At the GGA-PBEsol level, Cd₃Cu [Pmm2] shows a lowest Γ-point phonon frequency excluding acoustic modes (imaginary reported as negative) of 58.16 cm-1.
According to rev-vdW-DF2, Zr₂S₂SeTe [P3m1] has a lowest Γ-point phonon frequency excluding acoustic modes (imaginary reported as negative) of 26.04 cm-1.
According to PET-OMat-S (machine-learned potential), Mo₅Pt [Cmmm] (on the lattice of V5Pt) has a lowest Γ-point phonon frequency excluding acoustic modes (imaginary reported as negative) of -61.19 cm-1.
At the GGA-PBEsol level, GaAl2B2N5 [Imm2] shows a lowest Γ-point phonon frequency excluding acoustic modes (imaginary reported as negative) of 180.0 cm-1, a direction-averaged optical dielectric constant of 5.131, a direction-averaged lattice contribution to the thermal conductivity at 300 K of 53.58 W m⁻¹ K⁻¹, a directionally averaged lattice thermal conductivity at 300 K without isotope scattering of 55.79 W m⁻¹ K⁻¹ and a direction-averaged n(0) of 2.265.
According to HSE, GaBPSb [I2₁2₁2₁] has a lowest Γ-point phonon frequency excluding acoustic modes (imaginary reported as negative) of 101.3 cm-1.
At the r²SCAN level, BaO₃ [Aea2] (at 2.5 GPa) shows a lowest Γ-point phonon frequency excluding acoustic modes (imaginary reported as negative) of 14.74 cm-1, a direction-averaged optical dielectric constant of 3.053 and a direction-averaged n(0) of 1.747.
At the HSE level, TiPdCoGa [F4̄3m] shows a lowest Γ-point phonon frequency excluding acoustic modes (imaginary reported as negative) of 174.0 cm-1.
At the r²SCAN level, ZnMoN₂ [P6₃/mmc] (+1.5% biaxial strain in the (10-10) plane, other dimensions held) shows a lowest Γ-point phonon frequency excluding acoustic modes (imaginary reported as negative) of 54.60 cm-1.